Computed values

Compound, Space group, System, Method, Remark, E_form [eV]
C14 Be2W, "P6_3/mmc, #194", "H_i× defect, supercell size: 36 atoms, chemical potential limit: Be-rich", SOGGA, doubtful: it includes the strain energy of another functional's geometry, 0.40
MgRh4Al3, P4/mmm, "neutral Rh-on-Al antisite (site 2 of 3), 32-atom cell, from the pure elements", HSE06, doubtful: it includes the strain energy of another functional's geometry, 3.79
orthorhombic intermetallic Fe2Pd3Ni3, "Pmmm, #47", "O_i× defect, supercell size: 32 atoms, reference: pure elements", PBEsol, -, 0.17
orthorhombic tungsten titanium molybdenum selenide (W2TiMoSe8), "Pmm2, #25", "V_Se× defect (next to 2 Ti and 1 W), supercell size: 24 atoms, reference: pure elements", r²SCAN+rVV10, -, 2.12
orthorhombic intermetallic Sc4PtAu3, "Pmmm, #47", "V_Pt× defect, supercell size: 32 atoms, reference: pure elements", HSE06, doubtful: it includes the strain energy of another functional's geometry, 2.80
hexagonal intermetallic Mg3Rh2NiIn3, "P-62m, #189", "Ni_Rh× defect, supercell size: 27 atoms, reference: pure elements", PBEsol, -, 0.79
monoclinic hafnium tungsten titanium oxide (HfWTi2O8), "C2/m, #12", "W_Ti× defect, supercell size: 36 atoms, reference: pure elements", r2SCAN, -, 4.39
La3Ga3Al, P-1, "neutral La vacancy (next to 2 Al, 6 Ga and 4 La), 28-atom cell, from the pure elements", HSE06, doubtful: it includes the strain energy of another functional's geometry, 2.75
tetragonal Rb2KTeH, "P4/mmm, #123", "K_i× defect, supercell size: 40 atoms, reference: pure elements", vdW-DF-cx, doubtful: it includes the strain energy of another functional's geometry, 2.41
hexagonal calcium rhodium gallium germanide (CaRh3GaGe), "P-6m2, #187", "V_Ca× defect, supercell size: 36 atoms, reference: pure elements", vdW-DF-C09, doubtful: it includes the strain energy of another functional's geometry, 4.54
cubic intermetallic MgNbRuAl, "F-43m, #216", "Al_Nb× defect, supercell size: 32 atoms, reference: pure elements", SCAN, doubtful: it includes the strain energy of another functional's geometry, 0.79
monoclinic Zn4SnGeO8, "C2/m, #12", "Ge_Zn× defect (4-fold site), supercell size: 28 atoms, reference: pure elements", r²SCAN+rVV10, doubtful: it includes the strain energy of another functional's geometry, 2.62
rhombohedral scandium vanadium aluminum oxide (ScV2AlO6), "R3, #146", "H_i× defect, supercell size: 40 atoms, reference: pure elements", r2SCAN, "doubtful: the cells may differ in a second way, such as a distortion that only some of them made, so their differences needn't come from the stated change", 0.61
PtAu8Ag6, R-3, "neutral Ag-on-Au antisite (next to 6 Ag and 7 Au), 30-atom cell, from the pure elements", r2SCAN, -, 0.04
monoclinic silver platinum fluoride (Ag3PtF7), "Cm, #8", "Pt_i× defect, supercell size: 33 atoms, reference: pure elements", r2SCAN, doubtful: it includes the strain energy of another functional's geometry, 1.58
tetragonal Ti2FeIr2PdAl2, "P-4m2, #115", "Ti_Ir× defect (14-fold site), supercell size: 32 atoms, reference: pure elements", PBEsol, -, 1.76
rhombohedral La8PtAs3Te4, "R-3m, #166", "V_As× defect, supercell size: 32 atoms, reference: pure elements", r2SCAN, -, 4.44
monoclinic hafnium niobium titanium carbide (Hf3Nb3TiC7), "Cm, #8", "V_Hf× defect (site 1 of 3), supercell size: 42 atoms, reference: pure elements", r2SCAN, -, 7.88
cubic intermetallic TiCu5, "F-43m, #216", "V_Ti× defect, supercell size: 24 atoms, chemical potential limit: Cu-rich", PBEsol, -, 2.39
Ba2AgIn3Sn4, P-4m2, "neutral Ag-on-In antisite (5-fold site), 30-atom cell, from the pure elements", MACE-MPA-0 (machine-learned potential), -, -0.38
tetragonal intermetallic Sr2Zn7Al, "P-4m2, #115", "Al_i× defect, supercell size: 30 atoms, reference: pure elements", PBEsol, doubtful: it relaxed to a cell whose proportions differ from the given one's by over 8%, 1.10
Y3Mn2Ge7, P2/m, "neutral Mn vacancy, 24-atom cell, from the pure elements", HSE06, doubtful: it includes the strain energy of another functional's geometry, -5.18
tetragonal rubidium copper chloride (RbCuCl3), "I4/mmm, #139", "O_i× defect, supercell size: 30 atoms, reference: pure elements", r2SCAN, "doubtful: the cells may be in different spin or electronic states, so their differences needn't come from the stated change", 0.67
monoclinic ordered Sn0.375Ge0.5625Si0.0625, "Cm, #8", "V_Sn× defect (site 1 of 6), supercell size: 32 atoms, reference: pure elements", HSE06, doubtful: it includes the strain energy of another functional's geometry, 1.60
hexagonal intermetallic Sc5Ir3, "P6_3/mcm, #193", "H_i× defect, supercell size: 32 atoms, chemical potential limit: Ir-rich", r2SCAN, -, -0.77
orthorhombic intermetallic Sr5MgZn2, "Fmmm, #69", "Mg_Zn× defect, supercell size: 32 atoms, reference: pure elements", HSE06, doubtful: it includes the strain energy of another functional's geometry, 0.39
V2CrGaO6, R3, "neutral V-on-Cr antisite, 40-atom cell, from the pure elements", PBEsol, doubtful, -0.73
tetragonal intermetallic La2Ni3Zn5, "P-4m2, #115", "V_Ni× defect (5-fold site), supercell size: 30 atoms, reference: pure elements", PET-OMat-S (machine-learned potential), -, 0.79
trigonal Ge5C, "P-3m1, #164", "Ge_i× defect, supercell size: 36 atoms, chemical potential limit: Ge-rich", SevenNet-l3i5 (machine-learned potential), doubtful: it relaxed to a cell whose proportions differ from the given one's by over 8%, 1.08
tetragonal Sr8Sb5Te, "I-4, #82", "V_Sr× defect (site 2 of 2), supercell size: 28 atoms, reference: pure elements", SevenNet-l3i5 (machine-learned potential), -, 2.53
tetragonal strontium silver copper phosphide (Sr2AgCu3P4), "P-4m2, #115", "Ag_P× defect (site 1 of 3), supercell size: 30 atoms, reference: pure elements", PBEsol, -, 0.57
tetragonal yttrium telluride (YTe2), "P4/nmm, #129", "N_i× defect, supercell size: 24 atoms, chemical potential limit: Y-rich", r2SCAN, doubtful, 3.81